PBE+D3(BJ) predicts that PbFCl-type lanthanum oxide chloride(100) (4.1 Å thick film) (remark: doubtful: it includes the strain energy of another functional's geometry) has a surface formation energy of 0.61 J/m^2. PET-OMat-S (machine-learned potential) predicts that the (11-20) surface of FeRh2Ni [P-6m2] (7.8 Å film) has a surface formation energy of 2.24 J/m^2. GGA-PBEsol predicts that CaMnSi(100) [P4/nmm] (9.7 Å thick film) has a surface formation energy of 1.40 J/m^2. r²SCAN gives HgSnCO(11-20) [R3m] (3.6 Å thick film) (remark: doubtful: it includes the strain energy of another functional's geometry) a surface formation energy of 0.64 J/m^2. SCAN gives the (11-20) surface of MgGeN2 [P3m1] (11.2 Å film) (remark: doubtful: it includes the strain energy of another functional's geometry) a surface formation energy of 1.26 J/m^2. PW91 predicts that BeZnO2(11-20) [P3m1] (8.9 Å thick film) (remark: doubtful: it includes the strain energy of another functional's geometry) has a surface formation energy of 0.76 J/m^2. MACE-MPA-0 (machine-learned potential) predicts that Li2TaNbN4(010) [C2/m] (7.6 Å thick film) has a surface formation energy of 1.72 J/m^2. optB86b-vdW predicts that L12 MnZn3(111) (8.8 Å thick film) (remark: not the ground state; doubtful: it includes the strain energy of another functional's geometry) has a surface formation energy of 1.40 J/m^2. GGA-PBE predicts that PdNiGe2(100) [Pmn21] (7.1 Å thick film) has a surface formation energy of 1.19 J/m^2. SevenNet-l3i5 (machine-learned potential) predicts that SnPbS2(110) [P4/mmm] (8.8 Å thick film) has a surface formation energy of 0.21 J/m^2. GGA-PBE predicts that Li3Cd(110) [Fm-3m] (13.9 Å thick film) (remark: doubtful: it includes the strain energy of another functional's geometry) has a surface formation energy of 0.60 J/m^2. GGA-PBEsol predicts that the (11-20) surface of InAlPAs [R3m] (16.3 Å film) has a surface formation energy of 0.62 J/m^2. LDA predicts that the (11-20) surface of HgZnSeTe [R3m] (4.2 Å film) has a surface formation energy of 0.22 J/m^2. GGA-PBE gives hexagonal zinc monosulfide(10-10) (9.8 Å thick film) (remark: doubtful: it includes the strain energy of another functional's geometry) a surface formation energy of 0.47 J/m^2. GGA-PBEsol gives In2AlP2Sb(100) [Imm2] (6.3 Å thick film) a surface formation energy of 0.66 J/m^2. PET-MAD-S 1.6 (machine-learned potential) gives SrZn2N2(11-20) [P-3m1] (5.4 Å thick film) a surface formation energy of 1.25 J/m^2. PET-OMAD-S (machine-learned potential) gives the (001) surface of ReSi [P213] (9.5 Å film) a surface formation energy of 2.61 J/m^2. GGA-PBEsol gives the (001) surface of Al [Fm-3m] (6.0 Å film) a surface formation energy of 1.13 J/m^2. As measured, Al (Fm-3m) has a mean surface energy of 0.98 J/m² (crystal-vapor). GGA-PBEsol gives TiNbO4(100) [Imm2] (7.8 Å thick film) a surface formation energy of 0.58 J/m^2. PBE+D3(BJ) predicts that InGaPSb(11-20) [R3m] (6.3 Å thick film) (remark: doubtful: it includes the strain energy of another functional's geometry) has a surface formation energy of 0.52 J/m^2. SevenNet-0 (machine-learned potential) gives beta-trigermanium tetranitride(0001) (6.2 Å thick film) a surface formation energy of 1.81 J/m^2. GGA-PBE predicts that zinc-blende indium monobismuthide(110) (9.7 Å thick film) has a surface formation energy of 0.25 J/m^2. r2SCAN+rVV10 predicts that TiTaNbMo3(010) [Cmm2] (9.1 Å thick film) (remark: doubtful: it includes the strain energy of another functional's geometry) has a surface formation energy of 2.76 J/m^2. PET-OMat-S+D3(BJ) (machine-learned potential) gives the (0001) facet of icosahedral boron arsenide (B6As) (7.9 Å thick film) a surface formation energy of 3.33 J/m^2.